Calculated properties

Ca on Al's site next to Hf on Al's site in alpha-Al2O3 (R-3c) (charge -2) was studied in r2SCAN (remark: such values missed their lab check, which had only other elements), where its initial-state ΔBE(Al 2p) vs. defect-free crystal (single atom at r = 2.8 Å from defect center) equals -1.24 eV, its initial-state ΔBE(Al 2p) vs. defect-free crystal (single atom at r = 3.0 Å from defect center) equals -0.87 eV and its initial-state ΔBE(Al 2p) vs. defect-free crystal (single atom at r = 3.7 Å from defect center) equals -2.42 eV.
Within r²SCAN+rVV10, an antiparallel bilayer of MgBr2 on HfSe2 midway between AbC AcB and AbC BaC stacking (sites lettered from the bottom, anions in capitals, strained to a common lattice) (remark: not checked against measurements) is found to have a ΔE vs. AbC AcB stacking of 14.87 meV per unit cell, a d_int (distance between the layers' facing atomic planes) of 3.367 angstrom and a potential step (top vacuum minus bottom vacuum) of 92.9 mV.
CH₃CH₂OH(ads) → CH₃CH₂O(ads) + H(ads) on Ru(0001) with 1.3 nm⁻² of preadsorbed hexafluoroacetylacetonate (1.59 nm² cell, hfac: hexafluoroacetylacetonate) was studied in optB88-vdW//rev-vdW-DF2 (remark: not checked against measurements), where its reaction energy with each species adsorbed separately equals -0.37 eV.
amorphous indium antimony oxide (In:Sb = 5:1 in atomic ratio) with interstitial hydrogen (mean over sites, Fermi level at the conduction band minimum, against ½H₂) was studied in HSE06 (remark: a learned potential made the glass; not checked against measurements), where its defect formation energy, q = +1 equals -1.27 eV and its q = -1 formation energy (hydride-only data for q = -1) equals 1.66 eV.
the breaking of the Si-O bond in a cluster model of SiO₂, Si(OH)₂F-OSiH₃, on reaction with HF₂⁻ in the aqueous phase (with 2 extra explicit water molecules and 1 M etchant, via an associative route) was studied in ωB97M-V/SMD//B3LYP-D4 (remark: this method missed its lab check; in ωB97M-V/SMD it lies below a neighboring minimum, so is no barrier from that side; the vibrations don't confirm a saddle), where its Gibbs free energy of the second transition state (H transfer) relative to the separated reactants at 25 °C equals 19.9 kJ mol⁻¹.
an K atom dissolved interstitially in amorphous TaC (largest-void insertion with ionic relaxation, mean of the per-site values) was studied in r2SCAN (remark: a learned potential made the glass), where its Bader effective charge of K at the easiest hop's saddle, positive for electron loss equals 0.58 e, its Bader volume of K at the transition state of the easiest hop equals 14.0 Å3, its K magnetic moment at the saddle point of the easiest hop equals 0 μ_B and its minimum K–neighbour separation at the saddle point of the most facile hop equals 2.50 angstrom.
Within PBEsol on r²SCAN geometries, solute V atoms in MoN (No. 62) (Δμ_i ≤ 0 and vacancy E_f ≥ 0 as the only bounds on the rich limits, no limits from other compounds) (remark: not checked against measurements; the perfect host can distort, which makes this less sure; this route is in doubt) is found to have an equilibrium interstitial diffusion activation energy Q in the Mo-rich limit, measured from its lowest-energy site of 9.10 eV and an equilibrium interstitial diffusion activation energy Q in the N-rich limit, measured from its lowest-energy site of 10.17 eV.
Within r²SCAN+rVV10//rev-vdW-DF2, adsorbed CH₃CH₂I on Ir(111) with preadsorbed Cl at 7.8 atoms/nm² (simulation cell of 1.03 nm² in the surface plane) (remark: the same calculation in rev-vdW-DF2 missed its lab check on clean surfaces; the search may have missed a lower arrangement of the layer) is found to have an E_ads (negative if bound) of -0.60 eV and a weakening of adsorption relative to the clean surface (positive if weaker) of 0.82 eV.
V migration by the vacancy mechanism in W2C (P-31m) (on W's site, paired with a vacancy of W) was studied in r2SCAN, where its Bader charge on V in the most stable configuration equals 1.23 e, its magnetic moment of the vanadium atom in the minimum-energy configuration equals 0 μ_B, its relaxation volume Ω_rel of the lowest-energy state equals -6.5 Å3 and its minimum V-C distance in the ground state equals 2.05 angstrom.
the reaction Rh(C2H4)2(acac)* → Rh(CH3C(O)CHC(CH2)O)(C2H4)2* + H* on Rh(100) (acac: acetylacetonate) was studied in optB88-vdW//rev-vdW-DF2 (remark: this method puts whole depositions too far uphill), where its reaction energy with each species adsorbed separately equals -0.47 eV.
Within LDA, KNbO₃ perovskite (film, (110) orientation, +2% biaxial strain, space group No. 8 (Cm), pseudocubic axes a ≤ b, monodomain, T = 0 K, strain clamped) (remark: the same calculation in r2SCAN+rVV10 missed its lab check; functionals disagree over twofold along one direction; functionals give different space groups; the cell is polar, so this may be a frozen ferroelectric's response; one mode may be slightly unstable) is found to have an average static dielectric constant of 66.1, a static k value in the film thickness direction of 90.9, a zero-frequency relative permittivity along a of 85.7, a static ε_r along b of 85.7 and a c-axis static κ of 26.9.
Within ωB97M-V/SMD//B3LYP-D4, the second transition state in the aqueous cleavage of the Si-O bond of SiF3-OSiH3 (a cluster model of SiO2) by acetic acid (3 further explicit waters, etchant at 1 mol/L, associative path; at this point: Si-O forms) is found to have a Si(central)–O(leaving) Wiberg index of 0.69, an IAO charge on the central Si atom of 2.01 e, an IAO atomic charge on the departing O atom of -1.03 e and a WBI(Si–O, forming) of 0.06.
ScAl₃ (No. 221) (L1_2 structure, at 2 GPa hydrostatic tension, uniaxial tension along [100], other stresses relaxed, stress and strain measured from the hydrostatically stretched state) was studied in r2SCAN (remark: past the first instability in r2SCAN), where its bond length d of the most stretched Al–Al pair at a tensile strain of 12.5% equals 3.074 angstrom, its bond length d of the most stretched Al–Al pair at a tensile strain of 15% equals 3.109 angstrom, its bond length d of the most stretched Al–Al pair at a tensile strain of 17.5% equals 3.144 angstrom, its bond length d of the most stretched Al–Al pair at a tensile strain of 20% equals 3.181 angstrom, its bond length d of the most stretched Al–Al pair at a tensile strain of 22.5% equals 3.220 angstrom and its bond length d of the most stretched Al–Al pair at a tensile strain of 25% equals 3.258 angstrom.
The (F_N + Mn_Ga) complex in wurtzite GaN (net spin moment: 4 μB for charge +2, 5 μB for charge +1) was studied in DD-r²SCAN, where its total mass-weighted distortion ΔQ (+2/+1) equals 1.69 amu^½ Å and its largest atomic displacement between the +2 and +1 charge states equals 0.17 angstrom.
Within r2SCAN, an O atom (bonded to 2 In and 1 Ga; to 2 In, 1 Ga and 1 Zn without the defect; 2.20 Å from the defect) at interstitial H (charge +1; as a hydroxyl; nearest metals Zn at 2.4 Å, Ga at 2.7 Å, Zn at 2.8 Å, Ga at 2.8 Å and Zn at 2.9 Å) in InGaZnO₄ (amorphous, low density, 5.53 g/cm³) (remark: such values missed their lab check; a learned potential made the glass; the sign means little, as η is near 1) is found to have a C_Q(¹⁷O) of 3.17 MHz and an asymmetry parameter of the nuclear quadrupole interaction of 0.90.
Within HSE06, S on O's site next to interstitial Cu in monoclinic HfO2 (P21/c) (in its lowest form at each charge) (remark: the supercell may bias an open shell's anisotropy; not checked against measurements) is found to have a lowest principal elastic dipole moment at charge +2 and E_F = E_v (positive sign: defect expands the lattice) of 10.2 eV, a middle of the three eigenvalues of the elastic dipole P, charge state q = +2, Fermi level pinned at the VBM, P > 0 for expansion of 14.0 eV and a largest principal value of the elastic dipole tensor in charge state +2 with the Fermi level at the VBM (positive for lattice expansion) of 32.2 eV.
Zn(C₂H₅)₂(ads) → Zn(C₂H₅)(ads) + C₂H₅(ads) on Mo(110) at an acac precoverage of 2.3 nm⁻² (1.75 nm² cell, acac: acetylacetonate) was studied in optB88-vdW//rev-vdW-DF2 (remark: the same calculation in rev-vdW-DF2 missed its lab check on clean surfaces' barriers; the layer has a lower arrangement that the search missed; the clean surface's cell may differ in width), where its E_TS(covered) − E_TS(clean), both relative to the gas phase equals 0.60 eV.
Within r2SCAN, an O atom (bonded to 4 Zn; 2.86 Å from the defect) at an O vacancy with one H 2.6 Å away (charge -1; as H on metal; the missing O was bonded to 1 Ga and 2 Zn; the metals nearest to the vacant site are Zn at 1.4 Å, Zn at 1.5 Å, Zn at 1.8 Å, Ga at 2.5 Å and Zn at 2.9 Å) in a-GaZnO (Ga:Zn = 1:5) (remark: such values missed their lab check; a learned potential made the glass; it may ionize in a larger cell; metals trap two of the electrons, and in HSE06 such forms are almost never as stable as charge +1) is found to have a C_Q(¹⁷O) of -2.45 MHz and an asymmetry parameter of the nuclear quadrupole interaction of 0.58.
Within a mean-field microkinetic model on r²SCAN+rVV10//rev-vdW-DF2 (worse than guessing on published processes), thermal ALD of CuAl on Al/Cu-terminated η2-CuAl(001) (axes b < c < a) from Cu(P(CH3)3)(acac), then Al(N(CH3)2)3, then H2 (doses: 10 Pa for 2 s then 100 Pa for 10 s then 100 Pa for 10 s, with 5 s purges, acac: acetylacetonate) (remark: this model missed its lab check; growth from the precursor alone may be false; the model has no sink for the precursor's carbon, so any that stays limits growth; saturation is unsure, as dense layers rebuild the surface; growth, off the film's composition, with solid Al2O3 favoured; the co-reactant alone keeps depositing its own metal; not yet steady) is found to have a net per-cycle Al growth at 200 °C of 0.00 atoms/nm², a net per-cycle Cu growth at 200 °C of 1.1 atoms/nm², a net per-cycle Al growth at 300 °C of 0.11 atoms/nm² and a net per-cycle Cu growth at 300 °C of 1.4 atoms/nm².
An O atom (bonded to 2 Ga and 2 Zn; 3.02 Å from the defect) at an O vacancy (charge 0; the missing O was bonded to 2 Ga and 1 Zn; nearest metals Ga at 1.3 Å, Zn at 1.8 Å, Ga at 2.4 Å, Ga at 2.9 Å and Zn at 3.5 Å) in a-GaZnO (Ga:Zn = 5:1) was studied in r2SCAN (remark: not checked against measurements; a learned potential made the glass; with the core hole its sign may differ), where its ΔE_B(O 1s, initial state) with respect to the pristine-film O average equals 0.01 eV and its ΔE_B(O 1s, initial state) with respect to the same site in the defect-free cell equals 0.21 eV.
Within HSE06, the (Al_Mg + B_Mg) complex in periclase (MgO) (charge +1, spin 1/2, about Cs symmetry, nucleus: B with 3 O at 1.53 Å and 3 Mg at 2.53 Å, part of the defect and with the most spin) (remark: in a test radical the isotropic part was over 25% off the all-electron value) is found to have a smallest-magnitude ¹¹B A-tensor principal component of 617 MHz, a principal ¹¹B hyperfine coupling constant with the second-largest absolute value of 617 MHz, a largest-magnitude principal value of the ¹¹B hyperfine tensor of 732 MHz and a core-polarization contribution to the ¹¹B isotropic hyperfine coupling constant of -35.7 MHz.
Within r²SCAN+rVV10, the etch step *Al + *OH + HF(g) + H2O(g) → *Al-F + H2O(g) + H2O(g) (HF turning OH into H2O, with H2O as the proton's relay) on AlN(10-10) surface with one OH on every surface Al atom and one H on every surface N atom (periodic slab with a lateral area of 0.93 nm²) (remark: the surface is metastable, as it has a lower form) is found to have a transition-state imaginary frequency ν‡ (lower limit) of 553 1/cm.
Within PBEsol, interfacial diffusion of Pd at the Ir(111)/α-quartz SiO₂(0001) coincidence interface with O termination (commensurate 13:4 interface supercell, rotated 13.9°, SiO₂ strained -0.4%/-0.4%) (remark: the same calculation in r2SCAN missed its lab check; an idealized interface) is found to have an energy barrier for migration along [-101] of the pair formed by Pd on an Ir site and an Ir vacancy of 3.41 eV, an energy barrier for migration along [1-21] of the pair formed by Pd on an Ir site and an Ir vacancy of 3.41 eV, an E_m(Pd_i) along [-101], interstitial or interstitialcy of 1.83 eV and an E_m(Pd_i) along [1-21], interstitial or interstitialcy of 1.83 eV.
Within DD-PBE0 on HSE06 geometries, the (N_O + Ta_Zr) complex in monoclinic ZrO₂ (No. 14) (charge -1, spin 1/2, on the O site with 4 Zr at a mean 2.21 Å, about C1 symmetry, nucleus: Zr with 6 O at 2.07 to 2.32 Å and 1 N at 2.19 Å, 3.26 Å from the atom with the most spin) (remark: not checked against measurements) is found to have a ⁹¹Zr nuclear quadrupole coupling constant (NQCC) of 28.7 MHz.